When the (100) surface of CoGeTe [Pbca] (ending in Ge over Te, from the bulk band edges) is calculated with r2SCAN, the E_vac − E_VBM is 5.0 eV.
We ran r2SCAN+rVV10 with HSE06 band edges on the F_Se defect in tetragonal silicon(IV) selenide (SiSe2) [I-42d, No. 122] and found that its ZPL (e⁻ capture at q = +1) is 1.89 eV, its relaxation energy for electron capture in charge state +1 is 0.78 eV, its mean energy of the phonons coupled to electron capture by a center of charge +1 is 20 meV, its lower limit on the Huang–Rhys factor for electron capture by a center of charge +1 is 38.4, its configuration-coordinate crossing-point barrier for electron capture by the +1 charge state is 0.40 eV and its emission peak energy for radiative electron capture in charge state +1 is 1.11 eV.
When the (100) face of cubic TiFeRhAl [F-43m, No. 216] (outermost layer TiAl, subsurface FeRh) is calculated with r2SCAN, the work function is 4.1 eV.
When Ba_Hf-Ba_Hf in monoclinic hafnium dioxide [P2_1/c, No. 14] is calculated with r2SCAN (remark: a lower state of Ba_Hf–Ba_Hf(+1) may be missing), the (0/+) level relative to the valence band maximum is 0.10 eV.
When the (001) face of monoclinic SrMo2O2(P2O7)2 [P2_1/c, No. 14] (outermost layer O, subsurface O, P and O, from the bulk band edges) is calculated with HSE06, the E_vac − E_VBM is 8.3 eV.
When the Lu_i defect in rhombohedral Lu3ScO6 [R-3, No. 148] (in the growth that favours it most) is calculated with r2SCAN with HSE06 band edges, the defect formation energy ΔHD,q (q = -3, EF = EV) is 23.28 eV.
We ran HSE06 on O on N's site next to interstitial N in wurtzite AlN [P63mc] (remark: O_N–N_i(+2) is lower with its parts further apart; the host may rearrange around O_N–N_i(+2)) and found that its total magnetisation (charge state +2) is 0 μB.
We ran r2SCAN on the (100) surface of CuAgGa4 [P4/mmm] (ending in CuGa2 over AgGa2 and, on the other side, ending in AgGa2 over CuGa2) and found that its average surface energy is 0.92 J m⁻² and its mean direction-averaged surface stress (tensile positive) is 1.1 N/m.
We ran r2SCAN on a single cobalt impurity atom in tetragonal Ba2IrO4 [I4/mmm, No. 139] (remark: it replaces Ir) and found that its dissolution energy at saturation is -0.39 eV, its volume change is 0.8 Å³ per solute atom and its magnetic moment of the solute atom is 2.8 μB.
When the V_Se defect in trigonal elemental selenium is calculated with HSE06 (remark: From another starting structure this defect rearranged the whole cell, so a lower form exists, its energies are upper limits, and its levels may be wrong), the (2−/−) level relative to the valence band maximum is 1.20 eV and the (2−/−) level's depth below the conduction band minimum is 0.37 eV.
When the V_Zn defect in monoclinic zinc oxysulphate (Zn3O(SO4)2) [P2_1/m, No. 11] (site 2e at 0.37 0.25 0.26) is calculated with r2SCAN with HSE06 band edges (remark: further charges may be stable), the ZPL (e⁻ capture at q = -1) is 3.28 eV, the relaxation energy for electron capture in charge state -1 is 1.01 eV, the mean energy of the phonons coupled to electron capture by a center of charge -1 is 66 meV, the lower limit on the Huang–Rhys factor for electron capture by a center of charge -1 is 15.4, the configuration-coordinate crossing-point barrier for electron capture by the -1 charge state is 1.27 eV and the emission peak energy for radiative electron capture in charge state -1 is 2.27 eV.
We ran r2SCAN+U on the (11-20) face of hexagonal potassium trichloronickelate(II) (KNiCl3) [P6_3cm, No. 185] (outermost layer KCl, subsurface 2 Cl) and found that its scalar surface stress ½ Tr f (positive if tensile) is 0.2 N/m.
When the Li_Mg defect in orthorhombic magnesium chromate(VI) (MgCrO4) [Cmcm, No. 63] (in equilibrium with the phases into which the crystal would decompose) is calculated with r2SCAN with HSE06 band edges (remark: further charges may be stable), the defect formation energy ΔHD,q (q = +1, EF = EV) is 2.58 eV, the defect formation energy ΔHD,q (q = 0, EF = EV) is 2.45 eV and the defect formation energy ΔHD,q (q = -1, EF = EV) is 3.38 eV.
We ran r2SCAN+rVV10 on monoclinic ZrS2Cl2 [C2/m, No. 12] and found that its calculated band gap Eg is 1.6 eV.
We ran r2SCAN on a learned potential's paths on Co diffusion via vacancies in monoclinic Co5Ge3 [C2/c, No. 15] (path: the easiest that leads in all three directions) and found that its migration barrier Em for 3D percolation is 1.59 eV.
We ran r2SCAN+rVV10 on the (101) face of tetragonal VTe4 [P4/mcc, No. 124] (outermost layer Te, subsurface Te and V) and found that its outward shift δz of outer Te atoms with respect to mid-slab is 0.70 Å.